DFT results

According to hybrid DFT (HSE06), Ti substituting for Nb in Cs5Nb2S4Cl9 [Immm] (1 in 4) has a substitution energy E_sub of -0.27 eV.
According to DFT-PBEsol, Hg substituting for Sb in CuSbSnS4 [Imma] (1 in 4) has a substitution energy E_sub of 0.40 eV.
According to DFT-PBEsol, Cl substituting for F (ClF) in LuF3 [Pm-3m] (1/24 substitution) has a substitution energy E_sub of 2.63 eV.
At the DFT (r2SCAN) level, S substituting for N (SN) (next to 3 Hf, 1 Sc and 2 Zr) in ScHf2ZrN4 [P2/m] (1/16 substitution) (remark: doubtful) shows a substitution energy E_sub of 2.60 eV.
According to r2SCAN+SOC, Y substituting for Mg (YMg) (4-fold site) in Mg2SiO4 [Cmc21] (1/12 substitution) has a substitution energy E_sub of 2.08 eV.
At the DFT-PBEsol level, Gd substituting for Lu (GdLu) in fergusonite LuNbO4 (1/4 substitution) shows a substitution energy E_sub of -0.01 eV.
At the BEEF-vdW level, Cu substituting for Ag (CuAg) in W4Ag [I4/m] (1/5 substitution) shows a substitution energy E_sub of -0.79 eV.
According to hybrid DFT (HSE06), Zn substituting for Pd in Sc4RhPd2In [R-3m] (1 in 8) (remark: doubtful: it includes the strain energy of another functional's geometry) has a substitution energy E_sub of 1.27 eV.